First-principles data

At the DFT-PBE level, tetragonal ordered Ge0.75Sn0.25 (P-4m2, No. 115) shows an atomic volume of 26.9 A^3/atom.

According to rev-vdW-DF2, trigonal GeBi4Te7 (P-3m1, No. 164) (-1% axial strain in the [0001] direction) has an energy relative to the unstrained structure of 0.407 meV per atom and a uniaxial stress (tension positive) of -0.295 GPa.

According to rev-vdW-DF2, trigonal Pt3S2Se4 (P3m1, No. 156) (remark: doubtful: it includes the strain energy of another functional's geometry) has a formation enthalpy of -0.39 eV per atom.

According to rVV10, trigonal ZnGe2HfO5 (P3m1, No. 156) has a computed band gap of 0.24 eV.

At the rev-vdW-DF2 level, NaLaTi2O6 (I-42m) (+2.4% biaxial strain in the (100) plane) shows an energy relative to the unstrained structure of 13.49 meV per atom and a ⟨σ_∥⟩ (tension positive) of 7.544 GPa.

According to DFT-PBEsol, MgCdSSe (Pmm2) (-3% biaxial strain in the (001) plane) has a longest Se–X distance (X = first-shell neighbor) of 2.603 Å and a lattice strain Δd/d_0 of the (001) planes of 4.318 %.

According to PET-MAD-S 1.6 (machine-learned potential), orthorhombic In10Rh2ZrCa (Pmmm, No. 47) (uniaxial ε_[001] = -3.6%, ε_⊥ = 0) has an energy relative to the unstrained structure of 11.25 meV per atom and a uniaxial stress (tension positive) of -4.616 GPa.

At the DFT-PBEsol level, cubic SnBaO3 (Pm-3m, No. 221) (initial symmetry P4mm) shows a shear modulus (VRH average) of 96.65 GPa, an E_Hill of 238.5 GPa, an elastic stiffness coefficient c11 of 283.2 GPa, an elastic stiffness coefficient c12 of 82.63 GPa and an elastic stiffness coefficient c44 of 94.31 GPa. Experiment gives it a shear modulus of 99.9 GPa (ceramic, 298 K, 95% dense) and a Young's modulus of 244 GPa (cubic, ceramic, 298 K, about 95% dense).

According to DFT-r2SCAN, BaAg2Se2 (I4/mmm) (+2% biaxial strain in the (001) plane) has an energy relative to the unstrained structure of 5.103 meV per atom and a ⟨σ_∥⟩ (tension positive) of 1.637 GPa.

According to PET-OMat-S (machine-learned potential), monoclinic ordered Sc0.5In0.5N (Pm, No. 6) (-3% axial strain in the [100] direction) has an atomic volume of 12.1 A^3/atom.

At the SevenNet-l3i5 (machine-learned potential) level, rhombohedral ordered MgSn0.5Ge0.5O3 (R3, No. 146) (remark: without LO-TO splitting) shows a highest phonon wavenumber at q = 0 (without LO–TO splitting) of 637 cm^-1.

At the PET-OMat-S (machine-learned potential) level, GaNbO4 (Cmmm) shows an incompressibility of 172 GPa.

According to mBJ, zinc-blende AlAs ([001]–[110] shear strain: +1.5%) has a computed direct gap E_g,dir of 2.592 eV. When unstrained AlAs (F-43m) is measured, the smallest direct gap is 2.9 eV (300 K).

At the DFT-r2SCAN level, D023 HfAl3 (I4/mmm) (at 5 GPa) shows a volumetric strain of -3.917 %.

At the DFT-PBEsol level, orthorhombic Pt3Zn2La (Cmmm, No. 65) (-0.8% axial strain in the [010] direction) shows a longest Pt–X distance (X = first-shell neighbor) of 3.315 Å and an average transverse strain of 0.311 %.

At the DFT-r2SCAN level, VNb2CN2 (P3m1) shows a density of states within about 0.2 eV of the Fermi energy of 0.543 states/eV per atom.